DFT results

DFT (PBE) gives a two-dimensional (2D) nanosheet of Bi2Te3 (bismuth telluride) (strained -1% along both in-plane axes) a total energy per atom referenced to zero strain of 1.568 meV/atom and a mean in-plane stress (σxx + σyy)/2 (negative in compression) of -0.695 N/m.

AM05 gives tetragonal InPbO2 (indium lead oxide) (P4/mmm, #123) a DOS near EF (about ±0.2 eV) of 0.303 states/eV per atom and a mean Fermi speed of 5.022 10⁵ m/s.